Formula	Space group	System	Theory	Remark	Result
quartz (SiO2)	#154	aluminum dopant on a silicon site adjacent to a nitrogen dopant on an oxygen site, charge 0, C1 symmetry, local vibrational mode: the only one, mainly a stretch of Si-N, in a phonon gap	r2SCAN meta-GGA	may lie within the host's longitudinal optical band	fractional contribution of the defect's nitrogen atom to the kinetic energy of the mode 0.70; squared amplitude of the normalized mass-weighted eigenvector on a Si atom 1.76 Å from the defect N 0.23; fractional contribution of the defect's aluminum atom to the kinetic energy of the mode 0.03; tilt of the defect N atom's oscillation direction away from the c-axis 59 deg
o-HfO2	#29	oxygen self-interstitial adjacent to an oxygen self-interstitial, lowest formation energy configuration for each q	HSE06 hybrid DFT	not checked against measurements	Ω_rel for q = +2 with E_F at the valence-band maximum 17.8 Å3; ΔV_rel (q = +2, E_F = E_C) 20.6 Å3; strain derivative of the defect formation energy, dE_f/dε, for biaxial tension in the (001) plane, q = +2, E_F at the VBM -279 meV/%; formation energy change per unit tensile strain under [100] uniaxial stress, q = +2, E_F at the valence band maximum -129 meV/%
Al(CH3)/IrAl(110), Al/Ir-terminated surface	-	cell cross-section 1.02 nm^2	r²SCAN+rVV10//rev-vdW-DF2	not checked against measurements; at best metastable in rev-vdW-DF2; a forced packing, past saturation	E_f per adsorbate at 11.7 nm⁻² (average, referenced to Al(s), CH4(g) and H2(g)) 0.12 eV
non-crystalline InGaZnO4 with 6.9 surface OH groups per square nanometer	-	reaction [C4H9S]* + Hf(NMe2)4 → NMe2* + [C4H9S]Hf(NMe2)3 (Hf(NMe2)4 = tetrakis(dimethylamido)hafnium) at a full inhibitor layer of butanethiol (bound by BuSH + OH* → C4H9S* + H2O; 5.2 per nm²), in-plane cell area 1.16 nm², pressure of the gas 10 Pa	transition-state theory on r²SCAN+rVV10	not checked against measurements; a higher saddle may lie on the way; from a constrained structure, not a true saddle; one patch of a glass that a learned potential made; the slab has a lower form; with estimated vibrations	activation energy of the reaction from the adsorbed state, from the local Arrhenius slope at 250 °C 2.26 eV; log10 of the pre-exponential factor for the reaction from the adsorbed state in s⁻¹ at 250 °C 9.6; log10 of the first-order rate constant for reaction of the adsorbed species, in s⁻¹, at 250 °C -12.2; log10(k_rev/s⁻¹) at 250 °C 0.1; log10 of the fraction of impinging molecules that react at 250 °C -25.5